Calculated properties

Formula; Case; Method; Remark; Result
bare (0001) face of ruthenium; "reaction Hf(MeCp)2Me(OMe) → C14H19HfO* + H* (by C-H scission; Hf(MeCp)2Me(OMe) = methoxo(methyl)bis(methylcyclopentadienyl)hafnium), 1.01 nm² supercell, gas pressure 10 Pa"; transition-state theory on r2SCAN+rVV10; "this method missed its lab check on sticking probabilities; crowded by its periodic images; other bonds change too"; "log10 of the reverse rate constant in s⁻¹ (250 °C) 4.7; log10 of the reaction probability per collision (250 °C) 0.0"
a-HfO2 surface covered with fluorine at 6.7 atoms/nm²; "HfCl4 adsorbed on a full inhibitor layer of aniline (bound by aniline → aniline*; 3.3 per nm²), 1.19 nm² supercell"; optB88-vdW//r2SCAN+rVV10; "not checked against measurements; one patch of a glass that a learned potential made; the slab has a lower form"; molecular adsorption energy (negative if bound) -0.69 eV